Simulation summary

Q: What does MACE-MPA-0 (machine-learned potential) give for Ba3Zn2Sb4 [C2/m]?
A: The G_VRH is 16.17 GPa, the Young's modulus (Voigt–Reuss–Hill average) is 40.12 GPa, the isotropic Poisson ratio (VRH) is 0.241, the polycrystalline P-wave velocity is 2.922 km/s, the speed of sound (shear waves, polycrystal) is 1.708 km/s and the Debye characteristic temperature from elastic data is 173.6 K.

Q: What does SevenNet-l3i5 (machine-learned potential) give for Ag2In2STe3 [C2] (external pressure of 1.5 GPa)?
A: The lowest optical phonon frequency at Γ (imaginary shown as negative) is 28.01 cm-1.

Q: What does PET-MAD-S 1.6 (machine-learned potential) give for LaYP2 [P4/mmm]?
A: The lowest optical phonon frequency at Γ (imaginary shown as negative) is 101.0 cm-1.

Q: What does DFT-LDA give for NaIn2GaI4 [P2/m]?
A: The volume per atom is 34 Å3/atom.